First-principles data

1. (101) surface of α-cristobalite SiO2 with 4.9 Q³ silanols/nm², band of the bend of OH bonded to Hf and Si (mixed with the Si-O stretch of O bonded to Hf and Si; 2 modes per cell) at the reacting site after the step O-HfBr3* + NH3 → O-HfBr2(NH2)* + HBr (earlier: HfBr4 binds at O-H and loses Br as HBr), 1.6 nm² supercell: GGA-PBEsol (remark: not checked against measurements; another conformer than in r2SCAN+rVV10; the product may have lower forms) infrared intensity (per cell, field normal to the surface) 520 km/mol